Simulation summary

interstitial O in a non-crystalline In-Ga-Zn mixed oxide (In:Ga:Zn = 3:1:1 by moles of metal), at a site where it rests at charge 0 as a peroxide ion, with O bonded to In at 2.26 Å, In at 2.29 Å, In at 2.31 Å, and O bonded to In at 2.27 Å, In at 2.28 Å, Fermi level at the conduction band minimum, against ½O2 / HSE06 (relaxed in HSE06) (remark: a learned potential made the glass; not checked against measurements, and a related check on crystals missed; one site in one model) / formation energy at charge 0 0.51 eV / formation energy at charge -1 0.49 eV / formation energy at charge -2 0.11 eV
dissociation of adsorbed SiClI into adsorbed SiI and an adsorbed Cl atom on Si-terminated MnP-type RhSi(011) (axes b < a < c) / optB88-vdW//rev-vdW-DF2 (remark: not checked against measurements) / reaction energy at infinite separation of the adsorbed species 0.01 eV
hydroxylated α-cristobalite SiO2(101) (single silanols, 4.9 OH/nm²), C atom (in C8H21HfO4; bonded to 3 H and C; C-C 1.52 Å; one of 2 alike) of reacted Hf(OEt)4 (turned into C8H21HfO4 (with H from the slab, on O)), surface concentration Γ = 0.61 nm⁻² / r2SCAN on r2SCAN+rVV10 geometries (remark: other products may be lower) / net Bader charge of the carbon atom in the ground state 0.02 e / q_Bader(C) with the core hole (hole charge included) -1.10 e / adsorbate Bader electron gain in the core-hole state (overstates charge transfer) 0.04 / highest minus lowest initial-state C 1s core-level shift (CLS) among like atoms 0.10 eV
ZnEt2 adsorbed on hydroxylated wurtzite ZnO(0001), with 5.6 bridging OH per nm², 0.92 intact molecules per nm² / rev-vdW-DF2//r2SCAN+rVV10 (remark: not checked against measurements; the slab has an unscreened polarization field; at best metastable, as a reacted form is lower in r2SCAN+rVV10; a bond of the surface opens) / E_ads (negative for stable adsorption) -1.10 eV
reaction Ti(N(CH3)2)3(Cp)* → Ti(cyclo[CCHCHCHCH])(N(CH3)2)3* + H* on N/Ti-terminated TiN(100) / RPBE//rev-vdW-DF2 (remark: this method puts whole depositions too far uphill) / reaction energy at infinite separation of the adsorbed species 0.56 eV
one Ta atom on free-standing monolayer 1H-TaS2 with one Ta vacancy / rev-vdW-DF2 (remark: not checked against measurements; the atom falls into the opening, which then holds it; a hop in from further out wasn't calculated; leaving the opening costs more) / activation energy for penetration of the sheet from the site where it lands 0.00 eV
initially bare GaAs(110), after adsorbing 3.0 Cl per nm², removal of one surface atom as AsCl3(g), 1.35 nm² cell / r2SCAN+rVV10 (remark: not checked against measurements; a rebuilt layer, which a real surface needn't reach; an upper bound) / removal energy of the most easily removed site found, with surface species providing any ligands 5.35 eV
Ag in Fm-3m, O migration by the interstitial mechanism, under 1 bar each of H2O and H2, as if the solution stayed dilute and no compound formed / PBEsol + harmonic transition-state theory on rescaled r2SCAN geometries and vibrations (remark: the same calculation in r2SCAN missed its lab check on diffusivities) / log₁₀ of the permeability Φ (atoms m⁻¹ s⁻¹) at 100 °C -22.8 / log₁₀ of the permeability Φ (atoms m⁻¹ s⁻¹) at 400 °C -3.4 / log₁₀ of the permeability Φ (atoms m⁻¹ s⁻¹) at 800 °C 5.8
SrAl2Ge2 in P-3m1, relaxed using the r2SCAN functional / r2SCAN + SOC + Boltzmann transport with a constant relaxation time (remark: the same calculation in r2SCAN missed its lab check on Hall coefficients for a constant mean free path; its Fermi surface is small, so slight doping could change this greatly; it has a gap, or nearly one, in some functional, so may be no metal; the mean Hall coefficient's sign depends on the scattering that is assumed; so anisotropic that a polycrystal's value can lie far from the mean) / 295 K ordinary Hall coeff. (low field, B along a, − for electrons, + for holes) -7.04 ×10⁻¹⁰ m³/C / R_H (ordinary, B → 0, B ∥ c, T = 295 K, negative if electron-like) -37.8 ×10⁻¹⁰ m³/C / ordinary R_H at 295 K (low-field limit, directional average, negative if electron-like) -17.3 ×10⁻¹⁰ m³/C
gaseous CoCp(NH3), name: ammine(cyclopentadienyl)cobalt / r2SCAN-D4//ωB97X-D3(BJ) (remark: not checked against measurements; a structure keeps a stray imaginary mode; the ion is at best metastable; a dipole-bound anion wouldn't show in this basis) / adiabatic electron affinity (anion is a weakly bound complex of fragments) -0.39 eV
gaseous InBr3(CO), name: tribromo(carbonyl)indium / binary-encounter-Bethe (BEB) theory on Hartree-Fock orbitals with an ωB97M-V threshold (remark: not checked against measurements) / maximum total electron ionization cross section σ_max 17.6 Å² / electron ionization (EI) cross-section peak energy 68 eV
the reaction WOBr3* → WOBr2* + Br* on W(110) / harmonic transition-state theory on optB88-vdW//rev-vdW-DF2 (remark: the same calculation in rev-vdW-DF2 missed its lab check on barriers; a bond is so stretched that an adsorbate may be little more than its pieces; the barrier may be too low, as DFT didn't follow the whole path; the path may not begin at the reactant's pose; DFT didn't follow the whole path) / log10 k_fwd (s⁻¹) at 200 °C 11.2 / log10 k_fwd (s⁻¹) at 300 °C 11.4 / log10 k_fwd (s⁻¹) at 400 °C 11.6
Ru2Al3 in I4/mmm, Al vacancy / r2SCAN + transition-state theory with r2SCAN vibrations (remark: this method missed its lab check on diffusion in compounds; uses lower magnetic states in which it wasn't relaxed) / log10 D_defect (cm²/s) at 300 °C, in-plane (⊥ c) -10.3
Ru in P63/mmc, step along [-12-10] (that of faces tilted towards (0001)) on the (10-11) surface, unreconstructed, terrace ending in a close pair of planes, one layer high, from the vicinal (10-12) surface with terraces 6.0 Å wide, second lowest-energy edge termination in PBEsol, whose least coordinated atom is Ru with 7 neighbours, for the Ru atom with 7 neighbours within 3.15 Å / DFT-PBEsol / displacement u_⊥ from the bulk lattice site (normal to the vicinal plane, positive outwards) -0.12 Å / average bond length change relative to bulk -2.3 % / centre of the occupied d band (ε_d − E_F) -2.52 eV
indium gallium zinc oxide in P2/m, N incorporated on the O sublattice (NO), Ga and Zn ordered in rows, charge +4, C1 symmetry, atom: the defect's N, with 2 O and 1 In as neighbours / DFT-r2SCAN (remark: further local modes may be missing) / largest eigenvalue of the on-site force-constant matrix (all other atoms held fixed) 42.7 eV/Å² / on-site force constant along the intermediate principal axis (all other atoms fixed) 28.3 eV/Å² / self-force constant along the softest principal axis with the rest of the lattice frozen 6.11 eV/Å²
zinc-blende indium monophosphide in F-43m, Se incorporated on the P sublattice (SeP), +1 charge state, 1 × 10²⁰ defects per cm³, at 300 K within the relaxation time approximation, excluding scattering by free carriers / PBEsol (partly with r2SCAN force constants) + T-matrix and Boltzmann transport (remark: the same calculation in r2SCAN missed its lab check on dopants that give free carriers; the defect's scattering is probably a little low) / phonon frequency at 50% cumulative lattice thermal conductivity 1.2 THz / phonon mean free path at 50% cumulative thermal conductivity 340 nm